First-principles data

MgPtNiAl intermetallic in F-43m by PET-OMat-S (machine-learned potential) => softest optical mode frequency at q = 0 (negative if unstable) 124.6 cm^-1
lanthanum cobalt tin silicide La2Co2SnSi in P4mm by r2SCAN => softest optical mode frequency at q = 0 (negative if unstable) 91.37 cm^-1